Simulation summary

Task: estimate the DFT (r2SCAN) result for In3Ru (space group P42/mnm, #136) (ε_[110] = +0.8%, uniaxial).
Answer: energy difference ΔE with respect to the unstrained lattice 0.606 meV atom⁻¹ and stress along the uniaxial loading direction (positive for tension) 1.071 GPa

Task: estimate the DFT (r2SCAN) result for Ca3MgRh4N4 (space group I4/mmm).
Answer: density ρ 5.604 g/cm3, mean NN distance 2.075 Å, lattice parameter along the a axis 6.942 Å, c 7.528 Å, average distance between Ca and its 4 nearest neighbours 2.488 Å and average distance between Mg and its 4 nearest neighbours 2.357 Å